First-principles data

NaAl₂S₃I (space group Cm) / DFT-LDA / calculated smallest valence-to-conduction band gap at the same k-point: 2.249 eV